DFT results

According to r²SCAN, ScB3O6 [Ibam] (temperature: 300) has a maximum directional lattice thermal conductivity at 300 K from the Boltzmann transport equation with r2SCAN of 9.85 W m-1 K-1, a Tr(κL)/3 of the isotopically pure material at 300 K (BTE, r2SCAN functional) of 7.34 W m-1 K-1, a proportion of heat-carrying phonon scattering due to four-phonon interactions in an r2SCAN BTE calculation at 300 K of 9.2 %, a mean free path above which phonons carry half of the heat at 300 K (Boltzmann transport, r²SCAN) of 16.7 nm, an aa component of the lattice thermal conductivity tensor at 300 K (BTE with r2SCAN force constants) of 6.24 W m-1 K-1 and a lattice thermal conductivity along the b axis at 300 K (BTE, r2SCAN) of 5.49 W m-1 K-1.

At the r2SCAN+rVV10 level, AgAlP2Se6 [C2] shows a maximum directional lattice thermal conductivity at 300 K from the Boltzmann transport equation with r2SCAN of 1.06 W m-1 K-1.

According to r²SCAN, thiogallate-type Hg2SnSe4 has a maximum directional lattice thermal conductivity at 300 K from the Boltzmann transport equation with r2SCAN of 1.02 W m-1 K-1.

At the r²SCAN level, Sr2SnS4 [Ama2] shows a maximum directional lattice thermal conductivity at 300 K from the Boltzmann transport equation with r2SCAN of 0.59 W m-1 K-1.

According to r²SCAN, MgHg2Se3 [Imm2] has a maximum directional lattice thermal conductivity at 300 K from the Boltzmann transport equation with r2SCAN of 0.98 W m-1 K-1.

At the r²SCAN level, enargite-type Cu3PS4 shows a maximum directional lattice thermal conductivity at 300 K from the Boltzmann transport equation with r2SCAN of 6.00 W m-1 K-1.

At the r²SCAN level, Ga2AlN3 [Imm2] shows a maximum directional lattice thermal conductivity at 300 K from the Boltzmann transport equation with r2SCAN of 149.62 W m-1 K-1.

According to r²SCAN, MgGa2GeN4 [I-42m] has a maximum directional lattice thermal conductivity at 300 K from the Boltzmann transport equation with r2SCAN of 89.60 W m-1 K-1.

According to r²SCAN, BaY2MgO5 [Immm] has a maximum directional lattice thermal conductivity at 300 K from the Boltzmann transport equation with r2SCAN of 4.70 W m-1 K-1.

According to r2SCAN+rVV10, HgCdPCl [Pmma] has a maximum directional lattice thermal conductivity at 300 K from the Boltzmann transport equation with r2SCAN of 2.18 W m-1 K-1.

At the r2SCAN+rVV10 level, Ca2In2SeS4 [P-3m1] shows a maximum directional lattice thermal conductivity at 300 K from the Boltzmann transport equation with r2SCAN of 9.90 W m-1 K-1.

According to r2SCAN+rVV10, BaCaMgP2 [Cmc21] has a maximum directional lattice thermal conductivity at 300 K from the Boltzmann transport equation with r2SCAN of 3.81 W m-1 K-1.

According to r²SCAN, pyrite-type MgTe2 [Pa-3] has a maximum directional lattice thermal conductivity at 300 K from the Boltzmann transport equation with r2SCAN of 4.01 W m-1 K-1 and a r2SCAN isotope effect P = (κ_pure − κ_nat)/κ_nat on the lattice thermal conductivity at 300 K of 10.8 %.

According to r²SCAN, orthorhombic Ta3N5 has a maximum directional lattice thermal conductivity at 300 K from the Boltzmann transport equation with r2SCAN of 16.63 W m-1 K-1 and a r2SCAN isotope effect P = (κ_pure − κ_nat)/κ_nat on the lattice thermal conductivity at 300 K of 0.01 %.

According to r2SCAN+rVV10, ZrSnSe4 [P-3m1] (temperature: 300) has a maximum directional lattice thermal conductivity at 300 K from the Boltzmann transport equation with r2SCAN of 9.89 W m-1 K-1, a Tr(κL)/3 of the isotopically pure material at 300 K (BTE, r2SCAN functional) of 7.17 W m-1 K-1, a proportion of heat-carrying phonon scattering due to four-phonon interactions in an r2SCAN BTE calculation at 300 K of 6.0 %, a mean free path above which phonons carry half of the heat at 300 K (Boltzmann transport, r²SCAN) of 39.6 nm, an aa component of the lattice thermal conductivity tensor at 300 K (BTE with r2SCAN force constants) of 9.89 W m-1 K-1 and a lattice thermal conductivity along the b axis at 300 K (BTE, r2SCAN) of 9.89 W m-1 K-1.

At the r²SCAN level, Cu2ZnSiSe3S [Cm] shows a maximum directional lattice thermal conductivity at 300 K from the Boltzmann transport equation with r2SCAN of 5.44 W m-1 K-1.

At the r2SCAN+rVV10 level, Zn2GeS4 [I-42m] shows a maximum directional lattice thermal conductivity at 300 K from the Boltzmann transport equation with r2SCAN of 16.76 W m-1 K-1.

According to r²SCAN, AgCuCdGeSe4 [I-4] has a maximum directional lattice thermal conductivity at 300 K from the Boltzmann transport equation with r2SCAN of 1.31 W m-1 K-1.

According to r2SCAN+rVV10, Ga4SnSb2Te [I-4] (temperature: 300) has a maximum directional lattice thermal conductivity at 300 K from the Boltzmann transport equation with r2SCAN of 13.35 W m-1 K-1, a Tr(κL)/3 of the isotopically pure material at 300 K (BTE, r2SCAN functional) of 13.25 W m-1 K-1, a proportion of heat-carrying phonon scattering due to four-phonon interactions in an r2SCAN BTE calculation at 300 K of 11.8 %, a mean free path above which phonons carry half of the heat at 300 K (Boltzmann transport, r²SCAN) of 164.1 nm, an aa component of the lattice thermal conductivity tensor at 300 K (BTE with r2SCAN force constants) of 13.35 W m-1 K-1 and a lattice thermal conductivity along the b axis at 300 K (BTE, r2SCAN) of 13.35 W m-1 K-1.

At the r²SCAN level, LuZnAsO [P4/nmm] shows a maximum directional lattice thermal conductivity at 300 K from the Boltzmann transport equation with r2SCAN of 6.11 W m-1 K-1 and a r2SCAN isotope effect P = (κ_pure − κ_nat)/κ_nat on the lattice thermal conductivity at 300 K of 0.46 %.

According to r²SCAN, LaPdSbO6 [P312] has a maximum directional lattice thermal conductivity at 300 K from the Boltzmann transport equation with r2SCAN of 9.98 W m-1 K-1.

According to r2SCAN+rVV10, Zn2SnGeP4 [I-4] has a maximum directional lattice thermal conductivity at 300 K from the Boltzmann transport equation with r2SCAN of 34.67 W m-1 K-1.

At the r2SCAN+rVV10 level, Mg4CdSe5 [P3m1] shows a maximum directional lattice thermal conductivity at 300 K from the Boltzmann transport equation with r2SCAN of 10.02 W m-1 K-1.

According to r2SCAN+rVV10, half-Heusler ZrNiSn [F-43m] has a maximum directional lattice thermal conductivity at 300 K from the Boltzmann transport equation with r2SCAN of 18.44 W m-1 K-1.